First-principles data

Task: estimate the r2SCAN+rVV10 result for a surface Ta atom (bonded to 5 N, and to O of the adsorbate; 0.6 Å below the adsorbate-free surface's top heavy atom) beside reacted CO (turned into CNO (with N from the slab, on Ta)) on bare cubic TaN(100), distorted (coverage 0.65 per nm²) (remark: the thin slab distorts; the surface is metastable, as it has a lower form; includes a rearrangement of the slab; other products may be lower).
Answer: minimum bond distance r_min(Ta–N) 2.20 Å, largest bonded Ta–N distance 2.36 Å and surface–adsorbate Ta–O bond length 2.33 Å